Calculated properties

The Mn_Al defect in NiAs-type AlP in P6_3/mmc (1/18 substitution) was studied in mBEEF, where its N(E) within ~0.4 eV of EF equals 0.133 states/eV per atom, its spin polarization around the Fermi energy equals 42.92 %, its M_tot per cell equals 3.442 μ_B and its maximum local spin moment equals 3.586 μ_B.
The Y_Sc defect (5-fold site) in Sc8Ru2Al in Cm (1/24 substitution) was studied in DFT (PBEsol), where its N(E) within ~0.4 eV of EF equals 0.869 states/eV per atom.
A neutral Y vacancy in YMnSi in Pnma (24-atom cell) was studied in DFT (PBEsol), where its N(E) within ~0.4 eV of EF equals 0.829 states/eV per atom, its spin polarization around the Fermi energy equals 2.01 %, its M_tot per cell equals 0.524 μ_B and its maximum local spin moment equals 2.969 μ_B.
Sc7TaAg4Zn4 in I4/mmm (small pair separation) was studied in DFT (PBEsol), where its N(E) within ~0.4 eV of EF equals 0.898 states/eV per atom and its binding energy Eb of the defect pair (negative for attraction) equals -0.322 eV.